{"formula": "aluminum monoxycarbide", "sg": "R-3m, #166", "xc": "r2SCAN+SOC", "remark": "The undoped crystal's own electrons and holes change the coefficient by 10 μV/K or more up to 10¹⁸ per cm³ at 900 K, and the second set's often at heavier doping and lower temperature too. Those values hang on the gap, and on giving electrons and holes the same relaxation time. r2SCAN usually makes a gap too narrow. HSE06 gives these bands a gap of 1.76 eV", "intrinsic σ/τ along the a axis at 900 K [×10¹⁸ per Ω m s]": 0.0046, "c-axis electrical conductivity per relaxation time σ/τ of the undoped material at 900 K [×10¹⁸ per Ω m s]": 0.0050}
{"formula": "Al3BC", "sg": "P63/mmc", "xc": "r2SCAN+SOC", "remark": "The undoped crystal's own electrons and holes change the coefficient by 10 μV/K or more up to 10¹⁸ per cm³ at 600 K and up to 10¹⁹ at 900 K, and the second set's often at heavier doping and lower temperature too. Those values hang on the gap, and on giving electrons and holes the same relaxation time. r2SCAN usually makes a gap too narrow. HSE06 gives these bands a gap of 0.99 eV", "600 K conductivity-to-relaxation-time ratio (undoped) [×10¹⁸ per Ω m s]": 0.012, "900 K conductivity-to-relaxation-time ratio (undoped) [×10¹⁸ per Ω m s]": 0.20}